zirconia(101) surface (No. 137), tetragonal structure, 17.8 Å slab, relaxed in the 1×1 cell, cut between atomic planes 1.17 Å apart, with O outermost on both sides by r2SCAN meta-GGA (remark: may be a surface state) => E_vac − E_HOMO 7.06 eV
Si (P63/mmc), (0001) surface, hexagonal-diamond structure, 19.0 Å slab, cut between atomic planes 2.37 Å apart, reconstructed in a cell of 3.83 × 6.63 Å by r2SCAN meta-GGA (remark: may depend on the slab's thickness; may be a surface state) => E_vac − E_HOMO 4.95 eV